DFT-HSE06 gives Gd8IrLu7O24 (No. 2) a formation energy of -3.37 eV per atom.